First-principles data

| formula | symmetry | case | functional | remark | result |
|---|---|---|---|---|---|
| monoclinic IGZO | P2/m | zinc antisite on the gallium site complexed with a zinc antisite on the gallium site, Ga and Zn ordered in rows, charge +1, spin 3/2, about Cs symmetry, nucleus: O with 2 Ga at 1.91 to 2.15 Å and 2 Zn at 1.98 to 2.01 Å, 4.32 Å from the atom with the most spin, mean of 2 alike | DD-PBE0 on HSE06 geometries | the sign means little, as η is near 1 | ¹⁷O nuclear quadrupole coupling e²Qq/h -2.56 MHz |
| β-gallium(III) oxide | - | tungsten-on-gallium substitution, charge +2, spin 1/2, on the Ga site with 6 O at a mean 2.00 Å, about Cs symmetry, nucleus: O with 2 Ga at 1.89 to 2.04 Å and 1 W at 1.93 Å, 1.93 Å from the atom with the most spin, mean of 2 alike | PBEsol on HSE06 geometries | the sign means little, as η is near 1 | ¹⁷O nuclear quadrupole coupling e²Qq/h 2.23 MHz |
| rutile titanium dioxide | P4$_2$/mnm | missing titanium atom, charge -1, spin 1/2, about C1 symmetry, nucleus: O with 1 O at 1.30 Å and 2 Ti at 2.14 to 2.37 Å, 1.3 Å from the atom with the most spin | r2SCAN on HSE06 geometries | this charge is never the stable one; the state is in doubt | ¹⁷O nuclear quadrupole coupling e²Qq/h -13.9 MHz; N↑ − N↓ in the atom's Voronoi cell 0.387 electrons |
| monoclinic HfO2 | P21/c | interstitial Ru, charge +2, spin 1, about Ci symmetry, nucleus: O with 1 Ru at 2.00 Å and 3 Hf at 2.18 to 2.21 Å, 2.0 Å from the atom with the most spin, mean of 2 alike | r2SCAN on HSE06 geometries | the ground state is unsure | ¹⁷O nuclear quadrupole coupling e²Qq/h -3.24 MHz; N↑ − N↓ in the atom's Voronoi cell 0.065 electrons |
| alpha-quartz silica | P3$_2$21 | silver interstitial, charge +2, spin 1/2, about C2 symmetry, nucleus: O with 2 Si at 1.64 to 1.66 Å and 1 Ag at 2.41 Å, 2.41 Å from the atom with the most spin, mean of 2 alike | r2SCAN on HSE06 geometries | - | ¹⁷O nuclear quadrupole coupling e²Qq/h -4.53 MHz; N↑ − N↓ in the atom's Voronoi cell 0.060 electrons |
| monoclinic HZO | Pc | germanium-on-hafnium substitution, polar orthorhombic phase, Hf and Zr in alternate (001) planes, charge -1, spin 1/2, about C1 symmetry, nucleus: O with 1 Hf at 2.09 Å, 2 Zr at 2.10 to 2.22 Å and 1 Ge at 2.39 Å, 2.39 Å from the atom with the most spin | r2SCAN on HSE06 geometries | this charge is never the stable one | ¹⁷O nuclear quadrupole coupling e²Qq/h -0.96 MHz; N↑ − N↓ in the atom's Voronoi cell 0.045 electrons |
| c-indium(III) oxide | - | zinc-on-indium substitution complexed with a missing indium atom, charge -1, spin 1/2, on the In site with 6 O at a mean 2.18 Å and the In site with 6 O at a mean 2.19 Å, about C1 symmetry, nucleus: O with 1 Zn at 2.13 Å and 3 In at 2.17 to 2.20 Å, 2.88 Å from the atom with the most spin | HSE | the sign means little, as η is near 1 | ¹⁷O nuclear quadrupole coupling e²Qq/h 0.82 MHz; η 0.91 |
| wurtzite ZnO | P63mc | Cu on Zn's site next to a vacancy of Zn, charge +1, spin 2, about C1 symmetry, nucleus: O with 3 Zn at 2.01 Å, 5.11 Å from the atom with the most spin | r2SCAN on HSE06 geometries | the ground state is unsure; sensitive to the k-mesh | ¹⁷O nuclear quadrupole coupling e²Qq/h -6.67 MHz; N↑ − N↓ in the atom's Voronoi cell 0.561 electrons |
| sapphire (aluminum oxide) | - | missing oxygen atom complexed with the hydrogen interstitial, charge 0, spin 1/2, about C1 symmetry, nucleus: O with 4 Al at 1.80 to 2.02 Å, 2.02 Å from the atom with the most spin | r2SCAN on HSE06 geometries | this charge is never the stable one | ¹⁷O nuclear quadrupole coupling e²Qq/h 2.00 MHz; N↑ − N↓ in the atom's Voronoi cell 0.083 electrons |
| m-zirconium dioxide | - | magnesium-on-zirconium substitution, charge -1, spin 1/2, about C1 symmetry, nucleus: O with 1 Mg at 2.18 Å and 2 Zr at 2.20 to 2.25 Å, with the most spin | r2SCAN on HSE06 geometries | this charge is never the stable one | ¹⁷O nuclear quadrupole coupling e²Qq/h -13.8 MHz; N↑ − N↓ in the atom's Voronoi cell 0.800 electrons |
| antiferrodistortive STO | - | missing strontium atom, charge -1, spin 1/2, about C1 symmetry, nucleus: O with 2 Ti at 2.08 to 2.09 Å and 2 Sr at 2.72 to 2.78 Å, with the most spin | r2SCAN on HSE06 geometries | this charge is never the stable one; some of the distortion may be the host's own | ¹⁷O nuclear quadrupole coupling e²Qq/h -12.0 MHz; N↑ − N↓ in the atom's Voronoi cell 0.712 electrons |
| sinoite (disilicon dinitride oxide) | - | carbon-on-nitrogen substitution complexed with a carbon-on-nitrogen substitution, charge +1, spin 1/2, about C1 symmetry, nucleus: O with 2 Si at 1.61 to 1.63 Å, 2.82 Å from the atom with the most spin | r2SCAN on HSE06 geometries | this charge is never the stable one | ¹⁷O nuclear quadrupole coupling e²Qq/h -4.79 MHz; N↑ − N↓ in the atom's Voronoi cell 0.026 electrons |
| 4H-silicon carbide | - | boron-on-silicon substitution complexed with an oxygen-on-carbon substitution, 4H polytype, charge 0, spin 1/2, on the hexagonal site of C and the quasi-cubic site of Si, about Cs symmetry, nucleus: O with 3 Si at 1.83 to 1.85 Å, part of the defect, 2.79 Å from the atom with the most spin | r2SCAN on HSE06 geometries | - | ¹⁷O nuclear quadrupole coupling e²Qq/h 6.44 MHz; N↑ − N↓ in the atom's Voronoi cell 0.028 electrons |
| MgO | Fm-3m | N on O's site, charge +2, spin 1/2, about C2v symmetry, nucleus: O with 6 Mg at 2.10 to 2.16 Å, 2.72 Å from the atom with the most spin, mean of 4 alike | HSE | this charge is never the stable one; the sign means little, as η is near 1 | ¹⁷O nuclear quadrupole coupling e²Qq/h 0.82 MHz; η 0.92 |
| HfSiO4 | I41/amd | N on O's site next to a vacancy of O, charge 0, spin 1/2, about Cs symmetry, nucleus: O with 1 Si at 1.63 Å and 2 Hf at 2.14 to 2.22 Å, 3.5 Å from the atom with the most spin, mean of 2 alike | r2SCAN on HSE06 geometries | this charge is never the stable one | ¹⁷O nuclear quadrupole coupling e²Qq/h -2.41 MHz; N↑ − N↓ in the atom's Voronoi cell 0.032 electrons |
| alpha-germanium | - | lattice vacancy complexed with the oxygen interstitial, at the measured lattice, charge -1, spin 1/2, about Cs symmetry, nucleus: O with 2 Ge at 1.84 Å, part of the defect, 2.89 Å from the atom with the most spin | r2SCAN on HSE06 geometries | probably depends on the cell's size; sensitive to the k-mesh | ¹⁷O nuclear quadrupole coupling e²Qq/h -8.93 MHz; N↑ − N↓ in the atom's Voronoi cell 0.032 electrons |